reaction Ru(dmpd)2* → Ru(dmpd)* + dmpd* on Ru(10-15) precovered with 5.9 CO per nm², 1.69 nm² cell, dmpd: 2,4-dimethylpentadienyl | harmonic transition-state theory on r2SCAN+rVV10//rev-vdW-DF2 (remark: the same calculation in rev-vdW-DF2 missed its lab check on clean surfaces' barriers; a lower path may have been missed; DFT didn't follow the whole path; may be too fast, as any rise to the separated fragments isn't counted) | log10 of the forward rate constant in s⁻¹ (200 °C): 12.0 | log10 of the forward rate constant in s⁻¹ (300 °C): 12.2 | log10 of the forward rate constant in s⁻¹ (400 °C): 12.3
the reaction chd* → cyclo[CH2CHCHCHCHCH]* + H* on Mo(110) precovered with 2.9 (CH3)3CN per nm², 1.75 nm² cell, chd: 1,3-cyclohexadiene | harmonic transition-state theory on rev-vdW-DF2 (remark: this method missed its lab check on clean surfaces' barriers; may be too fast, as any rise to the separated fragments isn't counted) | log10 of the forward rate constant in s⁻¹ (200 °C): 10.8 | log10 of the forward rate constant in s⁻¹ (300 °C): 11.1 | log10 of the forward rate constant in s⁻¹ (400 °C): 11.4
the reaction Ni(CH2CHCH2)2* → Ni(CH2CHCH2)* + CH2CHCH2* on Al/Ni-terminated NiAl(110) precovered with 22.4 Ni per nm², 0.94 nm² cell | harmonic transition-state theory on RPBE//rev-vdW-DF2 (remark: the surface itself rearranges; the layer rearranges into a higher form than its reference, and a lower one may exist; an adsorbed state may be short-lived; the barrier may be too high, as the path starts above the reactants' lowest state; the saddle has no imaginary mode on a rigid slab; the saddle is mainly another motion than the bond's breaking; may be too fast, as any rise to the separated fragments isn't counted) | log10 of the forward rate constant in s⁻¹ (200 °C): 6.6 | log10 of the forward rate constant in s⁻¹ (300 °C): 7.6 | log10 of the forward rate constant in s⁻¹ (400 °C): 8.3
dissociation of adsorbed HCHO into adsorbed CH<sub>2</sub> and O on Ir(111) with 1.9 preadsorbed Cp ligands per nm², 1.61 nm² of surface per periodic cell | harmonic transition-state theory on optB88-vdW//rev-vdW-DF2 (remark: the same calculation in rev-vdW-DF2 missed its lab check on clean surfaces' barriers; the layer has a lower arrangement that the search missed) | log10 of the forward rate constant in s⁻¹ (200 °C): 3.2 | log10 of the forward rate constant in s⁻¹ (300 °C): 4.9 | log10 of the forward rate constant in s⁻¹ (400 °C): 6.2